DFT results

substrate-free Hf₀.₅Zr₀.₅O₂ film 5 cation layers thick, cut parallel to the (101) plane of the tetragonal P42/nmc crystal, Miller indices referred to a 3.6 × 3.6 × 5.2 Å cell, alternating Hf and Zr planes, 4 HF adsorbed per 45 Å² cell on each surface | r²SCAN+rVV10 (remark: not checked against measurements; it may have no barrier to the lower form; sensitive to the arrangement of H; only metastable) | mean cation Bader charge QB in cation layer 1 from the higher-vacuum-level side 2.70 e | mean cation Bader charge QB in cation layer 2 from the higher-vacuum-level side 2.68 e | mean cation Bader charge QB in cation layer 3 from the higher-vacuum-level side 2.68 e | mean cation Bader charge QB in cation layer 4 from the higher-vacuum-level side 2.68 e | mean cation Bader charge QB in cation layer 5 from the higher-vacuum-level side 2.70 e
CeO(H₂O)₆²⁺ (aq), pent. bipyramidal, mult. = 1 | ωB97M-V/SMD//B3LYP-D4 with no outer waters | IAO charge on Ce 1.36 e | mean q_IAO per H₂O ligand 0.18 e | partial charge of the oxo oxygen in the intrinsic atomic orbital basis -0.45 e | IAO partial charge of the most positively charged hydrogen atom 0.434 e
ferroelectric Pca2_1 Hf₀.₅Zr₀.₅O₂(001) film sandwiched between W(111) electrodes under short-circuit conditions, 8-cation-layer monodomain ordered-alloy film, abrupt interfaces, body-centered cubic tungsten strained to match, cubic fluorite as the polarization reference | LDA on r²SCAN+rVV10 geometries (remark: not checked against measurements; the electrode is strained by up to 6.7%) | out-of-plane electric field Ez inside the film (negative if antiparallel to P) 3.3 MV/cm
H_i near the a-HfO₂/a-InGaZnO₄ interface, amorphous InGaZnO₄ layer, 1.0 Å away from interface 1, bonded to 1 oxygen when the charge is +1, and to 1 indium and 1 zinc when it is -1 | hybrid DFT (HSE06) (remark: one site in one model; one charge is only metastable; the glass itself may hold the carrier; this method missed its lab check) | (+1/-1) charge transition level above the a-InGaZnO₄ VBM 3.41 eV | E_CBM(a-InGaZnO₄) − ε(+1/-1) -0.79 eV | (+1/-1) charge transition level above the a-HfO₂ VBM 3.15 eV | E_CBM(a-HfO₂) − ε(+1/-1) 2.40 eV